{"formula": "N on O's site in amorphous Ga-Zn oxide (Ga:Zn = 5:1)", "case": "at an O site originally bonded to Ga at 1.84 Å, Ga at 1.86 Å, Ga at 2.01 Å, Fermi level at the conduction band minimum, against ½N2 and ½O2", "xc": "HSE06 (relaxed in HSE06)", "remark": "a learned potential made the glass; not checked against measurements, and a related check on crystals missed; one site in one model; may include the glass's own relaxation", "E^f (q = 0) [eV]": 4.56, "E^f (q = -1) [eV]": 3.34}
{"formula": "vacancy-containing BaZrO3 perovskite (1 Ba-site and 1 O-site vacancy in 8 formula units)", "case": "lowest arrangement found, stress-free, space group Amm2, pseudocubic axes a ≤ b ≤ c, single domain at 0 K and fixed strain", "xc": "r2SCAN+rVV10 with PBEsol's Born charges and ε∞", "remark": "not checked against measurements", "large-signal permittivity along c over ±1 MV/cm": 36.0, "Pc(Ec = 1 MV/cm) − Pc(0) for a field along c [μC/cm2]": 3.10, "stored energy density at 1 MV/cm along the c axis [J/cm³]": 1.54}
{"formula": "Al3Pd2", "sg": "P-3m1, trigonal", "case": "freestanding (10-10) thin film (t = 3 nm), 25 atomic layers, both faces Al-terminated", "xc": "r²SCAN", "remark": "this method missed its lab check on elements' work functions", "Φ [eV]": 4.06}
{"formula": "a-GeSe", "case": "reaction Ge-Ge + CH3OH → Ge-OCH3 + H-Ge of one molecule with one Ge-Ge bond, at one 2.55 Å bond picked for a low transition state, with the attacked Ge bonded to 1 Se and 3 Ge, and the leaving Ge to 3 Se and 1 Ge at angles of 110°, 110° and 127° to the bond", "xc": "transition-state theory on r2SCAN+rVV10", "remark": "not checked against measurements; a learned potential made the glass; other bonds change too; the highest of 2 saddles; a higher saddle may lie on the way; no tunnelling or back reaction", "log10 of the frequency factor in s⁻¹ at 900 °C, zero-point term included": 13.5}
{"formula": "alpha-Al2O3", "sg": "R-3c", "case": "Si on Al's site next to Zr on Al's site, charge +1, spin 1/2, about C1 symmetry, nucleus: Al with 6 O at 1.84 to 1.98 Å, 3.66 Å from the atom with the most spin", "xc": "PBEsol on HSE06 geometries", "remark": "this charge is never the stable one; the sign means little, as η is near 1", "²⁷Al quadrupolar coupling constant [MHz]": -2.47}
{"formula": "OH/NH-terminated β-Si3N4(0001) (6.0 and 6.0 nm⁻², respectively)", "case": "reaction O-H* + WF6 → O-WF5* + HF (first ligand exchange), 1.50 nm² cell", "xc": "HSE06-D3(BJ)//r2SCAN+rVV10 with a ωB97M-V cluster correction", "remark": "not checked against measurements", "overall reaction energy ΔE (isolated reactants → isolated products) [eV]": -0.20, "net energy change for adsorption plus surface reaction, starting from separated reactants and excluding product desorption [eV]": -0.32, "gaseous product desorption energy [eV]": 0.12}
{"formula": "AsB", "sg": "F-43m, cubic", "case": "under a constant hydrostatic pressure of 8 GPa, in tension along [100], other stresses relaxed, stress and strain counted from the hydrostatic state", "xc": "HSE06 on r2SCAN geometries", "remark": "not checked against measurements", "theoretical tensile strength (estimated at the strain of the r2SCAN stress peak) [GPa]": 65.5}
{"formula": "organosilicate glass (SiCOH) with CH3/Si = 1/3 (Si30C10O55H30 model)", "case": "reaction Si-O + CH3OH → Si-OCH3 + H-O of one molecule with one Si-O bond, at one 1.63 Å bond picked for a low product, with the attacked Si bonded to 3 O and 1 C, and the leaving O to 2 Si at an angle of 151° to the bond, in the product", "xc": "r2SCAN+rVV10", "remark": "the glass is a bond-switching model", "Bader charge on the attacked Si atom [e]": 3.15, "q_Bader(leaving O) [e]": -1.49, "partial charge (Bader) on the molecule's O [e]": -1.39, "partial charge (Bader) on the transferred H [e]": 0.67}
{"formula": "the reaction Co(Me-amd)2(g) → Co(s) + 2 C2H4(g) + 4 HCN(g) + 3 H2(g)", "case": "Me-amd: N,N'-dimethylacetamidinate", "xc": "ωB97M(2) with measured sublimation enthalpies", "remark": "the same calculation in ωB97M-V missed its lab check", "ΔH(298 K) of reaction [eV]": 5.35}
{"formula": "RhCl(PF3)2* → RhCl(PF3)* + PF3* on Rh(100)", "xc": "optB88-vdW//rev-vdW-DF2", "remark": "the same calculation in rev-vdW-DF2 missed its lab check; it probably has a faster way to split", "apparent activation energy relative to the gas-phase reactant [eV]": -3.95}
{"formula": "2-atom aluminum nucleus on the surface of monolayer MoSe2", "case": "lowest form found, unreacted with the surface", "xc": "GGA-PBEsol", "remark": "the same calculation in r2SCAN+rVV10 missed its lab check", "−E_form per atom of the adsorbed cluster, relative to isolated adatoms (positive = stable) [eV]": 0.25, "detachment energy of one atom to an isolated adatom [eV]": 0.50, "E_form per atom (vs. bulk metal) [eV]": 2.01, "per-atom atomization energy of the supported cluster, to free atoms and the bare surface [eV]": 1.80}
{"formula": "4H-CSi", "sg": "P6_3mc, hexagonal", "case": "substitutional F on the C site adjacent to substitutional Sc on the Si site (F_C–Sc_Si), 4H polytype, charge +1, spin 1/2, on the hexagonal site of C and the quasi-cubic site of Si, about Cs symmetry, nucleus: Sc with 4 C at 2.08 to 2.94 Å and 1 F at 2.12 Å, part of the defect, 3.0 Å from the atom with the most spin", "xc": "r2SCAN on HSE06 geometries", "spin density integrated over the atom's Voronoi cell [electrons]": 0.098}
{"formula": "bare (110) face of GaP", "case": "reaction SbH3(g) → SbH2* + H* (dissociative adsorption; SbH2 goes to the Ga atom and H to the P atom) at two bonded surface atoms (bare Ga and bare P), 1.25 nm² cell", "xc": "r2SCAN+rVV10", "remark": "this method missed its lab check on barriers", "intrinsic activation energy (adsorbed state to transition state) [eV]": 1.03, "E(TS) − E(separated reactants) [eV]": 0.30, "backward energy barrier [eV]": 1.44}
{"formula": "short-circuited Mo(110)/Hf0.5Zr0.5O2(001)/Mo(110) capacitor with a polar Pca2_1 film", "case": "8 cation planes thick, ordered alloy, bcc Mo strained to fit the film, abrupt single-domain model, polarization counted from cubic fluorite, with Zn in place of all the outermost cations and 1 O removed for each outermost cation at its top interface, at the top electrode", "xc": "PBEsol with a finer k-mesh on r2SCAN+rVV10 geometries", "remark": "the same calculation in r2SCAN+rVV10 missed its lab check; includes any change in the interface's bonding", "electron barrier with polarization pointing away from the electrode minus that with it pointing toward the electrode [eV]": 0.66}
{"formula": "amorphous oxide of In and Ga in the atomic ratio 2:1", "case": "In atom (bonded to 7 O at 2.07 to 2.47 Å), defect-free, quenched sample 8", "xc": "r2SCAN with semicore states", "remark": "such values missed their lab check, which had only other elements; a learned potential made the glass; the sign means little, as η is near 1", "¹¹⁵In quadrupole coupling C_Q (eQV_zz/h) [MHz]": -260}
{"formula": "HfCp(NMe2)3 adsorbed on bare TiN(111), ending in Ti", "case": "coverage 0.68 per nm², intact", "xc": "r2SCAN+rVV10", "remark": "partly dissociated, with a bond stretched by over 18%; may include a change of the slab's magnetic state; the slab's magnetism is unchecked; the slab's magnetism is probably much exaggerated; at best metastable, as a reacted form is lower in r2SCAN+rVV10", "net atoms-in-molecules (Bader) charge on the adsorbate [e]": -2.94, "ΔΦ [eV]": -1.41, "absolute Hirshfeld spin moment of the adsorbate [Bohr magnetons]": 0.41}